Simulation summary

| formula | case | method | remark | result |
|---|---|---|---|---|
| Si$_{0.5}$Ge$_{0.5}$(100) surface with OH bound to the Si atom and H to the Ge atom of each dimer, on alternating sides of the row | C atom (in C6H18N3Ti; bonded to 3 H and N; one of 6 alike) of the adsorbed product of the step O-H* + Ti(NMe2)4 → O-Ti(NMe2)3* + HNMe2, adsorbed at a surface density of 0.82 × 10¹⁴ per cm² | HSE06 ΔSCF on r2SCAN+rVV10 geometries | not checked against measurements; one random arrangement of the alloy; the product may have lower forms | core-level C 1s binding-energy shift relative to C bonded to 3 H and N in gaseous Ti(NMe2)4, a mean over 8 such atoms -0.72 eV |
| HfO$_{2}$($\bar{1}$11) (monoclinic, hydroxylated, 2.3 terminal OH nm⁻² + 2.3 bridging OH nm⁻²) | C atom (in C4H10Ga; bonded to 2 H, C and Ga; one of 2 alike) of the adsorbed product of the step O-H* + GaEt3 → O-GaEt2* + C2H6, adsorbed at a surface density of 0.76 × 10¹⁴ per cm² | HSE06 ΔSCF on r2SCAN+rVV10 geometries | not checked against measurements; the product may have lower forms | C 1s CLS relative to C bonded to 2 H, C and Ga in gas-phase TEGa -0.72 eV |